Simulation summary

[a collision-limit estimate on PBE0-D3(BJ) with Lindemann falloff] gas-phase reaction CF3CHCHC(CF3)O → CF2CHCHC(CF3)O + F (remark: not checked against measurements): log k upper limit (base 10, k in s⁻¹) at 300 °C and 100 Pa N2 = -19.8
[a collision-limit estimate on r2SCAN-D4//PBE0-D3(BJ) with Lindemann falloff] gas-phase reaction RhCl3 → RhCl2 + Cl (remark: not checked against measurements; a ground state's spin is unsure; the products need a change of spin): log k upper limit (base 10, k in s⁻¹) at 300 °C and 100 Pa N2 = -8.3
[a collision-limit estimate on r2SCAN-D4//PBE0-D3(BJ) with Lindemann falloff] gas-phase reaction CH3CH2NHCH3 → CH3NHCH2 + CH3 (remark: not checked against measurements): log k upper limit (base 10, k in s⁻¹) at 300 °C and 100 Pa N2 = -9.0
[a collision-limit estimate on ωB97M(2)//PBE0-D3(BJ) with Lindemann falloff] gas-phase reaction Al(CH3CH(CH2)CH3)2(CH2CHCH2) → Al(CH3CH(CH2)CH3)2 + CH2CHCH2 (remark: not checked against measurements): log k upper limit (base 10, k in s⁻¹) at 300 °C and 100 Pa N2 = -7.0
[a collision-limit estimate on ωB97M(2)//PBE0-D3(BJ) with Lindemann falloff] the gas-phase reaction Rh(EtCp)(cod) → Rh(EtCp) + cod, cod: 1,5-cyclooctadiene (remark: not checked against measurements; the products need a change of spin): log k upper limit (base 10, k in s⁻¹) at 300 °C and 100 Pa N2 = -15.0
[a collision-limit estimate on CCSD(T)//PBE0-D3(BJ) with Lindemann falloff] gas-phase reaction SiHCl3 → SiCl3 + H (remark: not checked against measurements): log k upper limit (base 10, k in s⁻¹) at 300 °C and 100 Pa N2 = -19.6
[a collision-limit estimate on ωB97M(2)//PBE0-D3(BJ) with Lindemann falloff] gas-phase reaction Al(CH3CH(CH3)O)I2 → Al(CH3CHO)I2 + CH3 (remark: not checked against measurements): log k upper limit (base 10, k in s⁻¹) at 300 °C and 100 Pa N2 = -14.7
[transition-state theory on r2SCAN-D4//PBE0-D3(BJ) with Lindemann falloff] gas-phase reaction Cu(hfac)2 → Cu(hfac)(CF3) + CF3C(O)CHCO, hfac: hexafluoroacetylacetonate (remark: the same calculation in ωB97M-V missed its lab check on main-group rates; the saddle lies below the separated products; a bond opens before this saddle, over an unknown barrier): log k upper limit (base 10, k in s⁻¹) at 300 °C and 100 Pa N2 = -5.7
[a collision-limit estimate on r2SCAN-D4//PBE0-D3(BJ) with Lindemann falloff] gas-phase reaction Hf(CH3O)(MeCp)2(CH3) → Hf(CH3O)(MeCp)(CH3) + MeCp (remark: not checked against measurements): log k upper limit (base 10, k in s⁻¹) at 300 °C and 100 Pa N2 = -11.2
[a collision-limit estimate on ωB97M(2)//PBE0-D3(BJ) with Lindemann falloff] gas-phase reaction AlH2I → AlHI + H (remark: not checked against measurements): log k upper limit (base 10, k in s⁻¹) at 300 °C and 100 Pa N2 = -19.2
[a collision-limit estimate on ωB97M-V//PBE0-D3(BJ) with Lindemann falloff] gas-phase reaction NbCl4 → NbCl3 + Cl (remark: not checked against measurements): log k upper limit (base 10, k in s⁻¹) at 300 °C and 100 Pa N2 = -19.4
[a collision-limit estimate on r2SCAN-D4//PBE0-D3(BJ) with Lindemann falloff] gas-phase reaction BF3 → BF2 + F (remark: not checked against measurements): log k upper limit (base 10, k in s⁻¹) at 300 °C and 100 Pa N2 = -49.3
[a collision-limit estimate on PBE0-D3(BJ) with Lindemann falloff] gas-phase reaction IrI3 → IrI2 + I (remark: not checked against measurements; a ground state's spin is unsure; spin-orbit coupling is treated only roughly): log k upper limit (base 10, k in s⁻¹) at 300 °C and 100 Pa N2 = -3.2
[a collision-limit estimate on r2SCAN-D4//PBE0-D3(BJ) with Lindemann falloff] gas-phase reaction IrF4 → IrF3 + F (remark: not checked against measurements): log k upper limit (base 10, k in s⁻¹) at 300 °C and 100 Pa N2 = -22.1
[a collision-limit estimate on r2SCAN-D4//PBE0-D3(BJ) with Lindemann falloff] gas-phase reaction Al(Me-amd)Cl2 → Al(CH3NC(CH3)NCH2)Cl2 + H, Me-amd: N,N'-dimethylacetamidinate (remark: not checked against measurements): log k upper limit (base 10, k in s⁻¹) at 300 °C and 100 Pa N2 = -15.2
[a collision-limit estimate on ωB97M(2)//PBE0-D3(BJ) with Lindemann falloff] the gas-phase reaction WF6 → WF5 + F (remark: not checked against measurements): log k upper limit (base 10, k in s⁻¹) at 300 °C and 100 Pa N2 = -25.5
[a collision-limit estimate on r2SCAN-D4//PBE0-D3(BJ) with Lindemann falloff] gas-phase reaction Al(N(CH3)2)F2 → Al(CH3N)F2 + CH3 (remark: not checked against measurements): log k upper limit (base 10, k in s⁻¹) at 300 °C and 100 Pa N2 = -10.9
[a collision-limit estimate on r2SCAN-D4//PBE0-D3(BJ) with Lindemann falloff] the gas-phase reaction cyclo[C(CO)CHCHCHCH] → cyclo[CCHCHCHCH] + CO (remark: not checked against measurements): log k upper limit (base 10, k in s⁻¹) at 300 °C and 100 Pa N2 = -12.2
[a collision-limit estimate on CCSD(T)//PBE0-D3(BJ) with Lindemann falloff] gas-phase reaction Rh(Me-amd)(CO)2 → Rh(CO)2 + Me-amd, Me-amd: N,N'-dimethylacetamidinate (remark: not checked against measurements; the program warned about an electronic state): log k upper limit (base 10, k in s⁻¹) at 300 °C and 100 Pa N2 = -17.5
[a collision-limit estimate on CCSD(T)//PBE0-D3(BJ) with Lindemann falloff] gas-phase reaction Al(CH3CH(CH2)CH3)2(CH3) → Al(CH3CH(CH2)CH3)(CH3CHCH2)(CH3) + CH3 (remark: not checked against measurements): log k upper limit (base 10, k in s⁻¹) at 300 °C and 100 Pa N2 = -10.1
[a collision-limit estimate on PBE0-D3(BJ) with Lindemann falloff] gas-phase reaction Ru(Me-amd)2(CO)2 → Ru(Me-amd)2(CO) + CO, Me-amd: N,N'-dimethylacetamidinate (remark: not checked against measurements): log k upper limit (base 10, k in s⁻¹) at 300 °C and 100 Pa N2 = 2.1
[a collision-limit estimate on PBE0-D3(BJ) with Lindemann falloff] the gas-phase reaction Ti(N(CH3)2)3Cp → Ti(N(CH3)2)3 + Cp (remark: not checked against measurements): log k upper limit (base 10, k in s⁻¹) at 300 °C and 100 Pa N2 = -8.6
[a collision-limit estimate on ωB97M-V//PBE0-D3(BJ) with Lindemann falloff] gas-phase reaction MoI3 → MoI2 + I (remark: not checked against measurements): log k upper limit (base 10, k in s⁻¹) at 300 °C and 100 Pa N2 = -8.0
[a collision-limit estimate on PBE0-D3(BJ) with Lindemann falloff] gas-phase reaction AlBr2Cl → AlBrCl + Br (remark: not checked against measurements): log k upper limit (base 10, k in s⁻¹) at 300 °C and 100 Pa N2 = -22.6